DFT results

Calculations on C on Si's site near the interface of nitrided SiO2 on the polar faces of 4H-SiC (0.9 Å into the amorphous SiO2 from interface 2, the C face, (000-1), of 4H-SiC against nitrided SiO2, at a site bonded to 1 C + 3 O) with HSE (remark: one site in one model) yield a total spin magnetization in charge state +2 of 0.00 μ_B, a shortest bond length of the C atom, to O, charge state +2 of 1.274 Å and an IAO partial charge on C (charge state +2) of 0.80 e.